We ran GGA-PBEsol on trigonal Co4Ag5Sn3 [P3m1] and found that its formation enthalpy is 0.17 eV/atom.